DFT results

crystal, theory, effective work function [eV]
ZrN-gated HfO2/SiO2 bilayer (2.3 nm/0.7 nm) containing 2 cap-plane Al and 3 second-plane O atoms plus 3 oxygen-plane and 4 contact-plane vacancies, PBEsol interface line-up with HSE06 oxide band edges, 4.26